First-principles data

r2SCAN+rVV10 shifted to the HSE06 gap predicts that YTlCl4 [#15] has a refractive index at 589 nm for light polarized along b of 1.87, a refractive index at 589 nm normal to the ab plane of 1.87 and a refractive index for 589 nm light polarised parallel to the a-axis of 1.90.
r2SCAN+U shifted to the HSE06 gap gives VCrO3 [#2] a n(589 nm) at 49° from the b axis of 2.40, a refractive index (589 nm, 39° from c) of 2.47 and an index of refraction at 589 nm along a principal axis tilted 43° from a of 2.50.
r2SCAN+rVV10 shifted to the HSE06 gap gives Cs2N3I [#127] a n_o(589 nm) of 1.88 and a c-axis refractive index at 589 nm of 1.70.
r2SCAN+rVV10 shifted to the HSE06 gap predicts that UIn2Br4F2 [#12] has a refractive index (589 nm, 40° from c) of 1.94, a refractive index at 589 nm for light polarized along b of 2.07 and an index of refraction at 589 nm along a principal axis tilted 33° from a of 2.09.
r2SCAN+rVV10 shifted to the HSE06 gap gives K2Sb2Se3S [#1] a n(589 nm) at 26° from the b axis of 2.53, an index of refraction at 589 nm along a principal axis tilted 32° from a of 2.93 and a refractive index (589 nm, 9° from c) of 3.49.
r2SCAN+rVV10 shifted to the HSE06 gap predicts that HgAg2GeSe2S2 [#42] has a refractive index for 589 nm light polarised parallel to the a-axis of 2.95, a refractive index at 589 nm for light polarized along b of 3.17 and a c-axis refractive index at 589 nm of 3.12.
r2SCAN shifted to the HSE06 gap predicts that LiK3Si4 [#62] has a refractive index for 589 nm light polarised parallel to the a-axis of 3.33, a refractive index at 589 nm for light polarized along b of 3.59 and a c-axis refractive index at 589 nm of 3.16.
r2SCAN+rVV10 shifted to the HSE06 gap predicts that americium(II) iodide (AmI2) [#14] has a refractive index (589 nm, 19° from c) of 2.36, an index of refraction at 589 nm along a principal axis tilted 11° from a of 2.41 and a refractive index at 589 nm for light polarized along b of 2.43.
r2SCAN+rVV10 shifted to the HSE06 gap gives Sc2Ba3Sb4 [#12] an index of refraction at 589 nm almost perpendicular to the ab-plane of 2.98, a refractive index at 589 nm for light polarized along b of 3.21 and an index of refraction at 589 nm along a principal axis tilted 5° from a of 3.92.
r2SCAN shifted to the HSE06 gap gives K2PdF6 [P-3m1] a n_o(589 nm) of 1.67 and a c-axis refractive index at 589 nm of 1.63.
r2SCAN shifted to the HSE06 gap predicts that ReMgLaO6 [#149] has a n_o(589 nm) of 2.32 and a c-axis refractive index at 589 nm of 2.35.
r2SCAN+rVV10 shifted to the HSE06 gap predicts that CdBa2Cl6 [#14] has an index of refraction at 589 nm along a principal axis tilted 12° from a of 1.79, a refractive index (589 nm, 45° from c) of 1.82 and a refractive index at 589 nm for light polarized along b of 1.82.
r2SCAN shifted to the HSE06 gap predicts that Ga2SrSb2O7 [#155] has a n_o(589 nm) of 1.94 and a c-axis refractive index at 589 nm of 1.83.
r2SCAN+rVV10 shifted to the HSE06 gap gives UAc2KS6 [#146] a n_o(589 nm) of 2.31 and a c-axis refractive index at 589 nm of 2.29.
r2SCAN+rVV10 shifted to the HSE06 gap predicts that ThBaTl2S4 [#10] has an index of refraction at 589 nm along a principal axis tilted 33° from a of 2.67, a refractive index at 589 nm for light polarized along b of 2.69 and a refractive index (589 nm, 14° from c) of 2.80.
r2SCAN+rVV10 shifted to the HSE06 gap gives TlICl4 [#70] a refractive index for 589 nm light polarised parallel to the a-axis of 2.46, a refractive index at 589 nm for light polarized along b of 1.80 and a c-axis refractive index at 589 nm of 2.53.
r2SCAN+rVV10 shifted to the HSE06 gap gives Ca4PBr5 [#12] an index of refraction at 589 nm almost perpendicular to the ab-plane of 2.02, an index of refraction at 589 nm along a principal axis tilted 3° from a of 2.05 and a refractive index at 589 nm for light polarized along b of 2.08.
r2SCAN+rVV10 shifted to the HSE06 gap predicts that CsBaVSe4 [P21/m] has a refractive index (589 nm, 41° from c) of 2.66, a refractive index at 589 nm for light polarized along b of 3.09 and an index of refraction at 589 nm along a principal axis tilted 20° from a of 3.20.
r2SCAN+U shifted to the HSE06 gap gives PdFeTeO6 [#102] a n_o(589 nm) of 1.38 and a c-axis refractive index at 589 nm of 2.71.
r2SCAN+rVV10 shifted to the HSE06 gap predicts that Gd2RbCsTe4 [#187] has a n_o(589 nm) of 2.93 and a c-axis refractive index at 589 nm of 2.65.
r2SCAN shifted to the HSE06 gap predicts that MgCr5S8 [I-4m2] has a n_o(589 nm) of 3.19 and a c-axis refractive index at 589 nm of 3.42.
r2SCAN+rVV10 shifted to the HSE06 gap predicts that CdZnTeSe [P3m1] has a n_o(589 nm) of 2.72 and a c-axis refractive index at 589 nm of 2.92.
r2SCAN+rVV10 shifted to the HSE06 gap predicts that Rb2CaPaS4 [P2/m] has a refractive index (589 nm, 35° from c) of 2.08, a refractive index at 589 nm for light polarized along b of 2.17 and an index of refraction at 589 nm along a principal axis tilted 17° from a of 2.22.
r2SCAN+rVV10 shifted to the HSE06 gap gives trichlorobiphenyl (C12H7Cl3) [#9] an index of refraction at 589 nm along a principal axis tilted 4° from a of 1.65, an index of refraction at 589 nm almost perpendicular to the ab-plane of 2.05 and a refractive index at 589 nm for light polarized along b of 2.06.